crystal; symmetry; case; theory; remark; result
boron nitride (BN); F-43m; carbon-for-nitrogen substitution, charge 0, spin 1/2, about C3v symmetry, nucleus: B with 4 N at 1.56 to 1.57 Å, 2.91 Å from the atom with the most spin, mean of 3 alike; r2SCAN on HSE06 geometries; -; "CQ(¹¹B) 0.10 MHz; N↑ − N↓ in the atom's Voronoi cell -0.003 electrons"
gas-phase ligand exchange RuCp2 + AlCl3 → RuCpCl + AlCpCl2; -; -; transition-state theory with Eckart tunneling on ωB97M-V//ωB97X-D3(BJ); "not checked against measurements; in ωB97M-V at 300 °C it's limited by the products' separation, so only an upper bound"; "base-10 logarithm of the high-pressure-limit probability of reaction per collision at 100 °C -30.7; base-10 logarithm of the high-pressure-limit probability of reaction per collision at 200 °C -23.5; base-10 logarithm of the high-pressure-limit probability of reaction per collision at 300 °C -18.8; base-10 logarithm of the high-pressure-limit probability of reaction per collision at 400 °C -15.5"
the gas-phase reaction AlMe2(NSi2H6) → AlMe2 + NSi2H6; -; NSi2H6: disilylamido; a collision-limit estimate on PBE0-D3(BJ); not checked against measurements; "log10 of an upper bound on the high-pressure rate constant in s⁻¹ at 200 °C -31.4; log10 of an upper bound on the high-pressure rate constant in s⁻¹ at 300 °C -22.6; log10 of an upper bound on the high-pressure rate constant in s⁻¹ at 400 °C -16.4"
amorphous InGaZnO_x (In/Ga/Zn molar ratio 1/1/2); -; O atom (neighbours Ga at 1.86 Å (which has 4 O), Zn at 1.96 Å (4 O), In at 2.08 Å (6 O)), defect-free cell from quench 4, reconstructed into a lower-energy geometry, 1 eV spectral smearing, energy scale anchored to the experimental peak of ZnO; r2SCAN with a full core hole; "not checked against measurements; a learned potential made the glass"; "O K-edge absorption cross section at the 1st of 2 peaks 0.97 Mb; O K-edge absorption cross section at the 2nd of 2 peaks 0.49 Mb"
amorphous InGaZnO_x (In/Ga/Zn molar ratio 3/1/1); -; "H atom (neighbours Ga at 1.66 Å (which has 4 O), In at 2.03 Å (4 O), In at 2.37 Å (5 O); nearest O at 2.18 and 2.44 Å) at an O vacancy holding one H (charge -1; as H on metal; the missing O was bonded to 3 In and 1 Ga; nearest metals Ga at 1.4 Å, In at 2.0 Å, In at 2.5 Å, In at 3.6 Å and Ga at 3.9 Å)"; LAK on r2SCAN geometries; "such values missed their lab check, which had only other elements; a learned potential made the glass; metals trap two of the electrons, and in HSE06 such forms are almost never as stable as charge +1"; "²H QCC (C_Q) 0.043 MHz; electric field gradient asymmetry parameter 0.52"
isolated neutral Fe–Mo diatomic system; -; lowest-energy state found, with respect to the isolated atoms; scalar-relativistic PBE0; not checked against measurements; "two-body interaction energy at 0.25 Å separation 11069.7 eV; two-body interaction energy at 0.3 Å separation 7190.9 eV; two-body interaction energy at 0.35 Å separation 4799.5 eV; two-body interaction energy at 0.4 Å separation 3344.9 eV; two-body interaction energy at 0.45 Å separation 2390.6 eV; two-body interaction energy at 0.5 Å separation 1746.2 eV"
pristine tungsten (110) substrate; -; "surface W atom (bonded to 10 W, and to Cl of the adsorbate; level with the adsorbate-free surface's top heavy atom; one of 2 alike) beside reacted SiHCl3 (split into Cl2HSi (on W) and Cl (on W)), areal coverage of 0.88 per square nanometer"; RPBE ΔSCF on r2SCAN+rVV10 geometries; "its lab check passed, but had no case like this; other products may be lower"; "W 4f7/2 core-level binding energy (CLBE, Fermi-level reference, aligned to one measured peak) 31.21 eV; XPS chemical shift of W 4f7/2 from the substrate component -0.18 eV"
e + HfH2Cl → H + HfHCl+ + 2e (dissociative ionization, gas phase); -; -; ωB97M-V//ωB97X-D3(BJ); not checked against measurements; 0 K thermochemical threshold energy 10.37 eV
gas-phase ionizing electron–CF3CF2CH3 collision yielding H + CF3CF2CH2⁺ + 2e with the ion in a rearranged structure; -; parent molecule: 1,1,1,2,2-pentafluoropropane; CCSD(T)//ωB97X-D3(BJ); -; 0 K thermochemical threshold energy 12.67 eV
gas-phase reaction Y(NEtMe)3 → Y(NHMe)(NEtMe)2 + C2H4; -; -; r2SCAN-D4//PBE0-D3(BJ); not checked against measurements; ΔrH(298 K) 91.1 kJ mol⁻¹
gas-phase reaction Ti(NMe2)4 → TiH(NMe2)3 + MeN=CH2; -; -; CCSD(T)//PBE0-D3(BJ); not checked against measurements; one-step activation enthalpy at 298 K 194.8 kJ mol⁻¹
clean (110) surface of molybdenum; -; "reaction Ru(EtCp)2 → Ru(EtCp)* + EtCp* (Ru(EtCp)2 = bis(ethylcyclopentadienyl)ruthenium) at a full inhibitor layer of pyridine (bound by pyridine → C5H4N* + ½ H2; 4.6 per nm²), cell footprint 1.54 nm², gas pressure set to 10 Pa"; transition-state theory on r2SCAN+rVV10; "not checked against measurements; from a constrained structure, not a true saddle; the final products' energy is unknown; with estimated vibrations"; "log10(r_net / s⁻¹) per site at 150 °C, competing reactions neglected -74.8; log10(r_net / s⁻¹) per site at 250 °C, competing reactions neglected -60.8; log10(r_net / s⁻¹) per site at 350 °C, competing reactions neglected -51.2"
amorphous InGaZnO4 generated with a cooling rate of 3 K/ps; -; In atom (bonded to 6 O at 2.08 to 2.34 Å), quenched structure 7, no defects; LAK on r2SCAN geometries; "such values missed their lab check, which had only other elements; a learned potential made the glass"; indium-115 quadrupolar coupling C_Q -222 MHz
gas-phase dissociative ionization e⁻ + Si(nBu)F3 → Si(nBu)F2 + F⁺ + 2 e⁻; -; -; r2SCAN-D4//ωB97X-D3(BJ); not checked against measurements; 0 K thermochemical threshold energy 24.42 eV
a-HfO2/a-InGaZn4O7 stack; -; "Ga atom (bonded to 3 O at 1.84 to 1.94 Å and 1 N at 1.86 Å; bonded to the added N; 0.2 Å into the amorphous HfO2 from the interface) at an O vacancy with 2 N in place of 2 O beside it (charge +2; 0.8 Å into the amorphous InGaZn4O7 from the interface) in a stack"; HSE; "one small model of the interface; includes a wider rearrangement of the stack; atoms move off their sites"; IAO atomic charge of gallium in the electronic ground state 0.89 e
interstitial O near the a-Al2O3/a-InGaZnO4 interface; -; 5.3 Å into the amorphous InGaZnO4 from interface 2, bonded to 1 Ga + 1 O + 1 Zn at charge +2, bonded to 1 Ga + 2 In at charge -2; r²SCAN; "one site in one model; a metastable level in HSE06; the glass itself may hold the carrier; not converged with the cell's size; its depth differs with its charge; the same calculation in HSE06 missed its lab check"; -1/-2 trap level above the valence band edge of amorphous InGaZnO4 0.70 eV
gaseous Rh(cyclo[C(CHCH3)CHCHCHCH])(chd); -; chd: 1,3-cyclohexadiene; ωB97M-V//ωB97X-D3(BJ); -; multiplicity of the most stable spin state 2
gas-phase dissociative electron attachment e⁻ + As(tBu)Cl2 → AsCl2⁻ + tBu; -; -; B2GP-PLYP-D3(BJ)//ωB97X-D3(BJ); "not checked against measurements; a ground state's spin is unsure"; 0 K thermochemical threshold energy 0.79 eV
zinc-blende InP; F-43m; Nb on In's site, charge +2, no free-carrier scattering; HSE06 (partly with r2SCAN force constants) + T-matrix and Boltzmann transport; "the same calculation in r2SCAN missed its lab check on dopants that give free carriers; the defect's scattering is probably a little low; from a small supercell, whose images affect the defect strongly"; "critical defect concentration for a 10% drop in κL at 300 K 3.2e+18 per cm³; critical defect concentration for a 50% drop in κL at 300 K 4.2e+19 per cm³"
Ge(100)-p(2×2) (bare surface, buckled dimers); -; reaction PH3 → PH2* + H*, A = 1.28 nm² per cell; optB88-vdW//r2SCAN+rVV10; not checked against measurements; reaction energy with the products still adsorbed, referenced to the separated reactants -1.05 eV
GaAs(110), with one OH on each top Ga and one H on each top As; -; etch step *Ga + *OH + HI(g) → *Ga-I + H2O(g) (HI turning OH into H2O), surface area of 1.35 nm² per cell; HSE06-D3(BJ)//r2SCAN+rVV10; "not checked against measurements; the surface is metastable, as it has a lower form"; "overall reaction energy, separated reactants to separated products -1.28 eV; energy change from the separated reactants to the products as adsorbed, desorption not included -1.79 eV; reaction energy of the product desorption step 0.51 eV"
H/Si(110) (1 ML, one H on each top Si); -; "C atom (in CHF2; bonded to H and 2 F, and to Si of the surface) of reacted CF2 (turned into CHF2 (with H from the slab, on Si)), areal coverage of 0.80 per square nanometer"; r2SCAN+rVV10; other products may be lower; "C-H bond distance 1.09 Å; C-F bond distance 1.38 Å; bond length between adsorbate C and surface Si 1.96 Å; height along the surface normal, measured from the adsorbate-free slab's topmost heavy atom 1.6 Å"
magnesium monoxide (MgO); -; phosphorus-for-oxygen substitution, total magnetic moment 0 μB for q = +3 and 1 μB for q = +2; DD-r2SCAN + one-dimensional multiphonon theory with HSE06 coupling; "it has rearranged away from the named sites; a lower electronic state was found; one charge is never the lowest (negative U); the carrier changes its orbital on the way; one vibration describes it poorly; from an extrapolated curve; other routes probably dominate; such values missed their lab check badly, and real capture can be far faster"; electron trapping cross-section at 300 K, direct multiphonon mechanism, trap charge +3 before capture 2.3e-20 cm²
rutile TiO2 with 1 Ti replaced by Ge in a supercell of 8 formula units; -; single-domain C2/m phase at 0 K, (001) thin film with 0% in-plane biaxial strain, axes as in undistorted rutile, a ≤ b, strain held fixed; r2SCAN+rVV10 with PBEsol's Born charges and ε∞; "this method missed its lab check; undoped rutile TiO2 comes out much too soft"; "secant permittivity along the film normal between ±1 MV/cm 142; induced OOP polarization at a bias field of 1 MV/cm 12.48 μC/cm2; volumetric energy storage density (ESD) at 1 MV/cm applied across the film thickness 5.98 J/cm³"